Calculated properties

1. amorphous indium gallium zinc oxide with an atomic ratio of In:Ga:Zn = 1:4:1, O atom (neighbours Ga at 1.91 Å (which has 5 O), Ga at 2.02 Å (4 O), In at 2.32 Å (6 O), In at 2.35 Å (6 O); 1.75 Å from the defect) at an O vacancy (charge +2; the missing O was bonded to 3 Ga; nearest metals Ga at 1.6 Å, Ga at 2.3 Å, Ga at 3.0 Å, Ga at 3.2 Å and Ga at 3.3 Å), 1 eV broadening, energy scale calibrated to ZnO's measured peak: r²SCAN with a full core hole (remark: such values missed their lab check; a learned potential made the glass; includes a lasting rearrangement of the glass) photon energy of the 5th of 5 absorption maxima at the oxygen K edge 545.4 eV
2. Lu on W's site in free-standing monolayer 2H-WS2: HSE06 (remark: such values missed their lab check) (−/2−) charge transition level above the VBM 2.09 eV, (−/2−) charge transition level below the CBM 0.27 eV, (-1/-2) transition level referenced to vacuum -4.02 eV
3. hexagonal La2O3 [P-3m1], C on La's site, net spin 1 μB at charge +2 and 0 μB at charge +1: r2SCAN (remark: the same atoms are lower as another defect; from an extrapolated curve; such barriers missed their lab check, and real ones can be far lower) Eb (Marcus), electron capture, q = +2 2.15 eV
4. interstitial Mo in amorphous Y₂O₃, mean over cells' lowest sites: DD-PBE0 on r²SCAN geometries (remark: not checked against measurements; a learned potential made the glass; charge or spin leaves the guest in some cells) (+/0) charge transition level above the VBM 4.80 eV
5. SiO₂/Si₀.₅Ge₀.₅(001) stack with the Si₀.₅Ge₀.₅ coherently strained to silicon, Si atom (bonded to 1 O at 1.66 Å, 2 Si at 2.36 to 2.61 Å and 1 Ge at 2.40 Å; 1.4 Å from the defect's centre; 0.8 Å into the Si0.5Ge0.5 from the interface) at an O vacancy (charge 0; 0.4 Å into the Si0.5Ge0.5 from the interface) in a stack: r²SCAN ΔSCF on HSE06 geometries (remark: atoms' shifts narrowly missed their lab check; one small model of the interface; the alloy is an ordered stand-in; the frozen core made Si's shifts 12% too large in test molecules) XPS binding-energy shift of Si 2p from the same atom's defect-free value -0.66 eV
6. InP (indium(III) phosphide), phosphorus–phosphorus defect pair (PIn–PIn), charge +2, Cs symmetry, local vibrational mode: the 4th highest of 12 found about its light atoms, shared by the defect's P and P: r2SCAN (remark: the defect has a further local mode, which wasn't calculated; further local modes may be missing; may depend on the cell's size and k-points) modal kinetic energy fraction (one P at 2.25 Å from the defect P) 0.03, modal kinetic energy fraction (one P at 2.23 Å from the defect P) 0.03, tilt of the vibration direction away from a ⟨110⟩ axis for the defect P with the shorter separation from its nearest P 2 deg
7. amorphous indium gallium zinc oxide with an atomic ratio of In:Ga:Zn = 3:2:1, In atom (bonded to 5 O at 2.04 to 2.24 Å), defect-free, quenched sample 6: HSE06 on r²SCAN geometries (remark: such values missed their lab check, which had only other elements; a learned potential made the glass) ¹¹⁵In NQCC (C_Q) -297 MHz
8. zinc-blende SiGe [F-43m], Fe on Si's site, an ordered alloy, charge -1, spin 5/2, about Td symmetry, nucleus: Ge with 4 Si at 2.39 to 2.40 Å, 6.06 Å from the atom with the most spin, mean of 12 alike: HSE06 (remark: the ground state is unsure) site spin magnetisation (Voronoi-cell integration) 0.016 electrons, s-orbital spin population in the atom's PAW sphere 0.002 electrons, integrated p spin density inside the atomic PAW sphere 0.008 electrons, integrated d spin density inside the atomic PAW sphere 0.001 electrons
9. Ge (germanium), sulfur–fluorine defect pair (S_Ge–Fᵢ), at the measured lattice, charge +1: r2SCAN Bader atomic charge at a single Ge site (distance to defect centre: 6.1 Å) 0.00 e
10. orthorhombic ZrSi₂ (zirconium disilicide) [Cmcm, #63], interstitial germanium (Geᵢ) diffusion, axes c < a < b: optB86b-vdW on r²SCAN geometries (remark: not checked against measurements) diffusion barrier along [001] 1.34 eV, migration energy in the (010) plane 1.46 eV, Em (3D), upper bound 3.89 eV, solution energy at the highest saddle point, relative to bulk Ge 4.58 eV
11. a-InGaO (In:Ga = 1:2), O atom (bonded to 1 In and 2 Ga at 1.87 to 2.05 Å), defect-free, quenched sample 5: HSE06 on r²SCAN geometries (remark: such values missed their lab check; a learned potential made the glass) NQCC C_Q for ¹⁷O 4.27 MHz
12. zinc-blende AlAs [F-43m], Si on Al's site next to Si on Al's site, charge 0, Cs symmetry, local vibrational mode: the highest of 6 found about its light atoms: HSE06 at r²SCAN's lattice (remark: the defect has a further local mode, which wasn't calculated; may lie within the host's longitudinal optical band) harmonic frequency calculated in the 64-atom host supercell with one k-point 416 1/cm
13. surface reaction CH₃CHCH₂* → CH₃CHCH* + H* on aluminum-terminated D023-ZrAl₃(110): harmonic transition-state theory on rev-vdW-DF2 (remark: this method missed its lab check on barriers) log10 of the forward rate constant in s⁻¹ at 200 °C 1.4, log10 of the forward rate constant in s⁻¹ at 300 °C 3.4, log10 of the forward rate constant in s⁻¹ at 400 °C 4.9, log₁₀(k_−1/s⁻¹), reverse step, per site with θ = 1 for each reacting adsorbate, T = 300 °C 2.8, log10 of the reactive uptake coefficient per gas-surface collision at T = 300 °C -6.0
14. near-interface V_Al in a pseudomorphic Al₀.₅Ga₀.₅N/GaN(0001) heterostructure, 3.5 Å into the Al0.5Ga0.5N from interface 2, the N face, (000-1), of GaN against Al0.5Ga0.5N, at a site bonded to 4 N: TASK (remark: one site in one model; the defect moves or rebonds away from this site; a broken-symmetry spin state; the same calculation in HSE06 missed its lab check) effective correlation energy U_eff at charge state +1 0.24 eV
15. (CH₃)₂NNH₂* dissociation into N(CH₃)₂* and NH₂* on Rh(111) with 7.9 preadsorbed NH per nm², 1.01 nm² cell: r²SCAN+rVV10//rev-vdW-DF2 (remark: the same calculation in rev-vdW-DF2 missed its lab check on clean surfaces' barriers; the layer rearranges into a higher form than its reference, and a lower one may exist; the slab's lower magnetic state isn't used; it binds differently on the clean surface) ETS(covered) − ETS(clean), both relative to the gas phase 1.90 eV
16. tetragonal ZrSiO₄ (zirconium orthosilicate) [I4₁/amd, #141], phosphorus incorporated on the silicon sublattice (PSi), net spin 1 μB at charge 0 and 0 μB at charge -1, in a metastable form at charge 0: DD-r²SCAN (remark: one charge is never the lowest (negative U); it has rearranged away from the named sites) mass-weighted lattice relaxation ΔQ between the 0 and -1 charge states 7.26 amu^½ Å, largest shift in atomic position between the relaxed 0 and -1 charge states 0.99 angstrom
17. the gas-phase dissociative ionization e⁻ + SbCl3(py) → SbCl3 + pyridine⁺ + 2 e⁻, py: pyridine: CCSD(T)//ωB97X-D3(BJ) (remark: not checked against measurements) Eth (thermochemical, 0 K) 9.71 eV
18. Si (elemental silicon), sulfur–tellurium defect pair (SSi–TeSi), in its lowest form at each charge: HSE06 V_rel (q = +1, EF = VBM) 11.8 Å3, relaxation volume for q = +1, EF at the CBM 8.9 Å3, strain derivative of the defect formation energy, dE_f/dε, for biaxial tension in the (001) plane, q = +1, EF at the VBM -91 meV/%, lowest slope of formation energy vs. tensile strain among defect orientations, uniaxial stress along [110], charge +1, Fermi level at the valence band maximum -75 meV/%, maximum strain derivative of the defect formation energy over orientations, uniaxial tension along [110], charge state +1, Fermi level at the VBM -9 meV/%
19. CdTe:Sb (F-43m, N_Sb = 9.0×10²⁰ cm⁻³, 6.25% of Te sites), periodic array of neutral dopants, at the undoped r2SCAN+rVV10 lattice, no spin-orbit coupling: r2SCAN (remark: not checked against measurements) EF depth below EV (undoped host in the RBA, same hole density p) 0.198 eV, density of states at EF with the host bands unperturbed and EF shifted to give the same hole concentration 7.1e+21 per eV per cm³
20. F_i in amorphous InGaZnO₄ generated with a cooling rate of 3 K/ps: HSE06 (remark: a learned potential made the glass; not checked against measurements; a lower hop is often missed; one hop doesn't show how mobile it is) SD of the lowest hop barrier over sites, F hopping at charge -1 0.40 eV
21. the reaction MoF6* + B* → MoF5* + BF* on Mo(321) precovered with 16.2 B per nm², 1.11 nm² cell: rev-vdW-DF2 (remark: this method missed its lab check on clean surfaces' barriers; the search may have missed a lower arrangement of the layer; the clean surface's value is doubtful; it binds differently on the clean surface) ETS(covered) − ETS(clean), both relative to the gas phase 1.77 eV
22. a-InZnO (In:Zn = 1:1), O atom (bonded to 3 In and 1 Zn; 3.98 Å from the defect) at interstitial H (charge +1; as a hydroxyl; nearest metals Zn at 2.5 Å, Zn at 2.5 Å, In at 2.7 Å, In at 3.0 Å and In at 3.0 Å): LAK on r²SCAN geometries (remark: such values missed their lab check; a learned potential made the glass; the sign means little, as η is near 1) NQCC C_Q for ¹⁷O -1.05 MHz
23. pristine (110) facet of Cu, ordered monolayer of the carboxylic acid C13H26O2 (R-COOH → RCOO* + ½ H2, R = dodecyl), 5.58 molecules per nm², 1 per cell: r²SCAN+rVV10 on rev-vdW-DF2 geometries (remark: not checked against measurements) work function of the unfunctionalized surface 4.55 eV
24. pristine Ru(0001) slab, band of the antisymmetric deformation of CH3 bonded to N (mixed with the umbrella of CH3 bonded to N; the higher in wavenumber of 2 such; 2 modes per cell) at the reacting site before the step NMe2* + H* → HNMe2 (earlier: HNMe2 dissociates at a bond to H), 1.0 nm² cell: r²SCAN+rVV10 (remark: not checked against measurements) surface-normal component of the infrared intensity per cell 4.5 km/mol
25. [Ga(C₃H₄N₂)₂(H₂O)₄]3+ = [Ga(C₃H₄N₂)₂(OH)(H₂O)₃]2+ + H+ (aqueous), ligand, in any protonation state: imidazole: ωB97M-V/C-PCM//B3LYP-D4 with no outer waters and a literature proton hydration energy (remark: the same calculation in ωB97M-V/SMD missed its lab check) dissociation constant (pKa, 25 °C) -8.5
26. GeS₂ in non-crystalline form, one Kr atom, at one cell's lowest site, centred 3.19 Å from the nearest atom of the undisturbed glass, closest contact Kr to Ge 3.41 Å: r²SCAN on r²SCAN+rVV10 geometries (remark: not checked against measurements; a learned potential made the glass) ΔE_sol (free gas → dissolved state, negative if exothermic) 0.08 eV
27. gas-phase reaction AlH(CH₃)₂ + HBr → AlH(CH₃)Br + CH₄: ωB97M-V//ωB97X-D3(BJ) ΔHr(T = 298 K) -167.3 kJ/mol, Gibbs free energy of the products relative to the reactants at 100 °C and 1 bar -164.1 kJ/mol, Gibbs free energy of the products relative to the reactants at 200 °C and 1 bar -163.3 kJ/mol, Gibbs free energy of the products relative to the reactants at 300 °C and 1 bar -162.4 kJ/mol, Gibbs free energy of the products relative to the reactants at 400 °C and 1 bar -161.3 kJ/mol
28. a shorted capacitor of polar (Pca21) ZrO2 (111) between Ru(0001) electrodes, 6 cation planes thick, hcp Ru strained to fit the film, abrupt single-domain model, polarization counted from cubic fluorite, with 1/2 O added for each outermost cation at its top interface, polarized away from the top interface: r²SCAN+rVV10 (remark: the same calculation in HSE06 missed its lab check) electron barrier Φe at the interface with negative bound polarization charge 2.12 eV, electron barrier Φe at the interface with positive bound polarization charge 1.90 eV, hole Schottky barrier height with polarization pointing away from the interface 2.26 eV, hole Schottky barrier height with polarization pointing toward the interface 2.47 eV
29. BCl₃ on clean amorphous HfO₂, coverage 0.84 per nm², reacted: split into BCl2 (on Hf and O) and Cl (on Hf), 1 B-Cl bond opened: r²SCAN+rVV10 (remark: not checked against measurements; one small patch, and a learned potential made the glass; other products may be lower) ΔE_ads, reactive, from the gas phase (exothermic < 0) -3.41 eV
30. gas-phase dissociation MoCpMe(CO) → MoCpMe + CO: CCSD(T)//ωB97X-D3(BJ) (remark: not checked against measurements; some of this molecule's thresholds have a large triples correction; a ground state's spin is unsure) dissociation energy at 0 K 1.52 eV
31. an intermediate of the gas-phase ligand exchange Ta(CH3O)5 + SiH2Cl2 → Ta(CH3O)4Cl + SiH2ClOCH3, singlet, with both the old and the new bonds: PBE0-D3(BJ)//ωB97X-D3(BJ) (remark: not checked against measurements) relative enthalpy at 298 K (vs. separated reactants) -40.8 kJ/mol
32. GeSe in non-crystalline form, one H2 molecule: transition-state theory on r²SCAN on r²SCAN+rVV10 geometries (remark: not checked against measurements; a learned potential made the glass; uncertain by an order of magnitude or more; a real film may be far more permeable; in some cells the top is approximate, as no saddle converged, or a lower path may be missing) log10 permeability in mol/(m s Pa) at 25 °C (dilute-gas limit, median of 5 cells) -28.1, log10 permeability in mol/(m s Pa) at 200 °C (dilute-gas limit, median of 5 cells) -22.5, log10 permeability in mol/(m s Pa) at 400 °C (dilute-gas limit, median of 5 cells) -19.5